Computed values

compound & symmetry & system & theory & remark & result \\
\hline
the aqueous cleavage of the Si-O bond of Si(OH)F2-OH by HF2⁻ & - & 3 further explicit waters, etchant at 1 mol/L, associative path & r²SCAN-D4/SMD//B3LYP-D4 & this method missed its lab check & reactant-complex free energy at 25 °C, referenced to the free reactants -8.7 kJ/mol; ΔG(TS2, 2 H transfers) vs. separated reactants at 25 °C 7.2 kJ/mol; free energy of intermediate 2 (an adduct) with respect to the isolated reactants at 25 °C 1.3 kJ/mol; Int3 adduct free energy vs. free reactants (25 °C) 1.6 kJ/mol \\
Hf0.5Zr0.5O2 in the tetragonal P42/nmc structure with Gd replacing 12.5% of the cations and F replacing 6.25% of the anions & - & stress-free, one quasi-random Hf14Zr14Gd4O60F4 cell & LDA & not checked against measurements & pseudocubic short-axis length 5.068 Å; intermediate pseudocubic lattice constant 5.087 Å; longest edge of the pseudocubic cell 5.127 Å \\
hexagonal tungsten monocarbide & P-6m2 & Be incorporated on the C sublattice, rich limits set by the pure elements or spontaneous vacancies, ignoring other compounds & r²SCAN & not checked against measurements & dissolution energy of Be from bulk Be (W-rich) 3.40 eV; dissolution energy of Be from bulk Be (C-rich) 3.86 eV \\
indium gallium oxide (amorphous, 1 In per 2 Ga) & - & O atom (bonded to 1 In and 2 Ga; 3.12 Å from the defect) at an O vacancy (charge +2; the missing O was bonded to 3 In and 1 Ga; nearest metals In at 2.3 Å, In at 2.3 Å, Ga at 2.5 Å, In at 2.9 Å and Ga at 3.6 Å) & r²SCAN & not checked against measurements; a learned potential made the glass; includes a lasting rearrangement of the glass; without the cell's charged background, about 0.2 eV higher per unit of positive charge; with the core hole its sign may differ & O 1s binding energy shift in the initial-state approximation, relative to the O mean in the pristine film -0.15 eV; O 1s binding energy shift in the initial-state approximation, relative to the same atom without the defect 0.23 eV \\
indium gallium oxide (amorphous, 1 In per 5 Ga) & - & O atom (bonded to 3 Ga; 2.35 Å from the defect) at an O vacancy holding one H (charge -1; as H on metal; the missing O was bonded to 1 In and 2 Ga; nearest metals Ga at 1.7 Å, In at 1.8 Å, Ga at 2.2 Å, Ga at 3.2 Å and Ga at 3.3 Å) & r²SCAN & such values missed their lab check; a learned potential made the glass; metals trap two of the electrons, and in HSE06 such forms are almost never as stable as charge +1 & NQCC C_Q for ¹⁷O 6.02 MHz; electric field gradient asymmetry parameter 0.20 \\
reaction OH* → H* + O* on C54-TiSi2(131) & - & - & non-spin-polarized r²SCAN+rVV10//rev-vdW-DF2 & the same calculation in rev-vdW-DF2 missed its lab check; these minima needn't be the lowest & Ea,fwd (from the adjacent pre-TS minimum) 0.699 eV; barrier of the reverse reaction from the nearest minimum on the product side of the transition state 1.277 eV \\
ZnF2(110) with one added ZnF2 unit & - & ligand transfer F* + BCl3 → Cl* + BFCl2, which hands Cl to the added Zn atom (originally bonded to 5 F), 1.65 nm² cell & ωB97M-V//r²SCAN+rVV10 & r2SCAN+rVV10 missed its lab check on barriers; the product has a lower form & Ea,overall (largest rise from any state to a later one, incl. desorption) 0.82 eV \\
YAG (yttrium aluminium garnet) & - & Pb incorporated on the Y sublattice, in the growth that favours it most, with chemical potentials relative to the elements of -1.39 eV for Pb and -8.43 eV for Y & r²SCAN with HSE06 band edges & not checked against measurements & defect formation energy ΔHD,q (q = +1, EF = EV) -1.40 eV; defect formation energy ΔHD,q (q = -1, EF = EV) 4.06 eV; midgap formation energy 0.93 eV \\
SiCl2F(ads) → SiCl2(ads) + F(ads) on clean Si-terminated ZrSi2(021), axes c < a < b & - & - & harmonic transition-state theory on optB88-vdW//rev-vdW-DF2 & the same calculation in rev-vdW-DF2 missed its lab check on barriers & log10 of the forward rate constant in s⁻¹ at 200 °C 2.6; log10 of the forward rate constant in s⁻¹ at 300 °C 4.3; log10 of the forward rate constant in s⁻¹ at 400 °C 5.5; log10 of the reverse rate constant in s⁻¹ at 300 °C, per site at unit coverages 3.8 \\
dehydroxylated α-quartz SiO2(0001) with a siloxane-bridge termination & - & band of the symmetric C-H stretch of CH3 bonded to N (2 modes per cell) at the reacting site after the step SiMe3(NMe2) → SiMe3* + NMe2*, 1.4 nm² cell & r²SCAN+rVV10 & such values missed their lab check in r2SCAN+rVV10; the product may have lower forms & intensity-weighted mean harmonic frequency 2978 cm⁻¹; Morse estimate of the anharmonic vibrational wave number 2854 cm⁻¹; harmonic frequency ω of the deuterated analog (D for H) 2144 cm⁻¹ \\
wurtzite aluminium nitride & - & Ca-Ti pair (Ca_Al–Ti_Al), charge +1, spin 1/2, about C1 symmetry, nucleus: Ti with 4 N at 1.85 to 1.93 Å, part of the defect, 4.76 Å from the atom with the most spin & DD-PBE0 on HSE06 geometries & not checked against measurements; the sign means little, as η is near 1 & ⁴⁷Ti quadrupolar coupling constant -18.8 MHz \\
sapphire (aluminum(III) oxide) & - & N-Cu pair (N_O–Cu_i), charge +1, spin 1/2, about C1 symmetry, nucleus: O with 4 Al at 1.91 to 2.08 Å and 1 Cu at 1.96 Å, 1.96 Å from the atom with the most spin & r²SCAN on HSE06 geometries & in a test radical the isotropic part was over 25% off the all-electron value & ¹⁷O hyperfine coupling (Axx + Ayy + Azz)/3 -31.8 MHz; uniaxial hyperfine constant b of the oxygen-17 nucleus (A∥ = a + 2b) -11.1 MHz \\
breaking of the Sn-O bond by H3PO4(aq) in tin silicate modeled as the cluster SnF3-OSi(OH)3 & - & 3 further explicit waters, etchant at 1 mol/L, a path on which the metal first binds the new group & r²SCAN-D4/SMD//B3LYP-D4 & this method missed its lab check; in ωB97M-V/SMD it lies below a neighboring minimum, so is no barrier from that side; includes the metal's uptake of water; the metal may hold too few waters; forms with a further bridge, which can be much lower, were left out & Gibbs energy ΔG of transition state 2 (transfer of hydrogen) relative to the infinitely separated reactants at 25 °C -134.5 kJ/mol \\
first transition state in the aqueous cleavage of the Ti-N bond of Ti(OOH)(OH)2-NHTi(OH)3 (a cluster model of titanium nitride in peroxide) by HF with H3O⁺ & - & 3 further explicit waters, etchant at 1 mol/L, its parts already together, a path on which the metal first binds the new group; at this point: Ti-F forms & B3LYP-D4/C-PCM & - & Ti–N distance to the leaving group 2.033 Å; magnitude of the imaginary vibrational frequency 80 cm⁻¹; incipient Ti–F bond length 3.027 Å; forming bond–leaving group bond angle 76 ° \\
reaction Ru(Me-amd)2(CO)2* → Ru(CH3NC(CH3)NCH2)(Me-amd)(CO)2* + H* on Ru(0001) precovered with 7.5 O per nm² & - & 1.59 nm² cell, Me-amd: N,N'-dimethylacetamidinate & harmonic transition-state theory on r²SCAN+rVV10//rev-vdW-DF2 & the same calculation in rev-vdW-DF2 missed its lab check on clean surfaces' barriers; may be too fast, as any rise to the separated fragments isn't counted & log10 of the forward rate constant in s⁻¹ at 200 °C 8.6; log10 of the forward rate constant in s⁻¹ at 300 °C 9.4; log10 of the forward rate constant in s⁻¹ at 400 °C 9.9; decadic logarithm of the reactive sticking coefficient at 300 °C in the absence of blocking by the layer 0.0 \\
clean Cu(110) & - & ordered monolayer of the phosphonic acid C8H19O3P (R-PO(OH)2 → RPO3H* + ½ H2, R = octyl), 3.19 molecules per nm², 2 per cell & optB88-vdW on rev-vdW-DF2 geometries & not checked against measurements; a thicker slab binds a little more weakly & SAM formation energy per molecule vs the unfunctionalized surface and gas-phase precursor (negative if exothermic) -2.68 eV \\
hydroxylated m-HfO2(-111) with terminal and bridging OH coverages of 2.3 and 2.3 nm⁻² & - & surface O atom (bonded to 2 H and Hf; donating an H bond to Cl; 0.4 Å above the adsorbate-free surface's top heavy atom) beside intact adsorbed NbCl5, coverage 0.76 per nm² & r²SCAN on r²SCAN+rVV10 geometries & a bond of the surface opens & Bader charge on O in the ground state -1.34 e; Bader charge on core-ionised O, counting the hole's positive charge -0.87 e \\
single Ag adatom on a freestanding 1T-HfS2 monolayer & - & - & rev-vdW-DF2 & depends on the cell's size; not checked against measurements & binding energy of the free neutral atom to the sheet (positive if bound) 1.31 eV \\
individual germanium adatom on the surface of monolayer 1T-ZrS2 & - & - & transition-state theory on PBEsol with r²SCAN+rVV10's prefactor & the same calculation in r2SCAN+rVV10 missed its lab check on barriers & adatom hop rate per path along the easy diffusion direction at 25 °C 1100 s⁻¹; adatom hop rate per path along the easy diffusion direction at 100 °C 89000 s⁻¹; adatom hop rate per path along the easy diffusion direction at 250 °C 1.3e+07 s⁻¹; adatom hop rate per path along the easy diffusion direction at 400 °C 2.1e+08 s⁻¹ \\
the reactant complex of the gas-phase protolysis Pt(MeCp)(CH3)2(OH) + H2O → Pt(MeCp)(CH3)(OH)2 + CH4 & - & singlet & ωB97X-D3(BJ) & - & r(Pt–C) of the scissile bond 2.05 Å; platinum-carbon bond order from Mayer analysis for the bond that the reaction breaks 0.96; r(H–O) of the scissile bond 0.99 Å; hydrogen-oxygen bond order from Mayer analysis for the bond that the reaction breaks 0.95; platinum–oxygen distance for the bond that the reaction forms 3.62 Å; Mayer bond order of the Pt–O bond formed in the reaction 0.03 \\
amorphous phase of In-Ga-Zn-O with 5:1:3 cation stoichiometry & - & In atom (bonded to 6 O at 2.12 to 2.42 Å), defect-free, quenched sample 6 & HSE06 on r²SCAN geometries & such values missed their lab check, which had only other elements; a learned potential made the glass & C_Q(¹¹⁵In) -166 MHz \\
indium zinc oxide (amorphous, 1 In per 3 Zn) & - & Zn atom (bonded to 5 O at 2.01 to 2.31 Å), defect-free, quenched sample 7 & HSE06 on r²SCAN geometries & such values missed their lab check; a learned potential made the glass & C_Q (e²qQ/h) of ⁶⁷Zn 11.6 MHz \\
indium zinc oxide (amorphous, 2 In per 1 Zn) & - & O atom (of a hydroxyl; neighbours Zn at 1.93 Å (which has 4 O), Zn at 2.19 Å (5 O), In at 2.44 Å (6 O); H at 0.986 Å; 0.99 Å from the defect) at interstitial H (charge -1; as a hydroxyl; nearest metals Zn at 2.5 Å, Zn at 2.6 Å, In at 2.7 Å, In at 2.8 Å and In at 2.9 Å) & r²SCAN & such values missed their lab check; a learned potential made the glass; metals trap two of the electrons, and in HSE06 such forms are almost never as stable as charge +1; includes a lasting rearrangement of the glass & NQCC C_Q for ¹⁷O -4.38 MHz; electric field gradient asymmetry parameter 0.81 \\
amorphous InGaZnO4 generated with a cooling rate of 3 K/ps & - & O atom (neighbours Ga at 2.11 Å (which has 5 O), In at 2.16 Å (5 O), In at 2.18 Å (5 O), In at 2.20 Å (6 O); 3.09 Å from the defect) at an O vacancy (charge +2; the missing O was bonded to 1 Ga and 2 Zn; nearest metals Zn at 2.1 Å, Ga at 2.1 Å, Zn at 2.9 Å, In at 2.9 Å and Ga at 3.1 Å), 1 eV broadening, energy scale calibrated to ZnO's measured peak & r²SCAN with half a core hole & such values missed their lab check; a learned potential made the glass; includes a lasting rearrangement of the glass & O K-edge onset energy (σ = 0.25 Mb) 531.41 eV; O K-edge XAS centroid (528–548 eV) 538.64 eV; location of the 1st of 3 maxima in the O K-edge absorption cross-section 533.4 eV; energy of the 2nd of 3 maxima in the oxygen K-edge X-ray absorption spectrum 539.5 eV; energy of the 3rd of 3 absorption maxima at the oxygen K edge 546.8 eV \\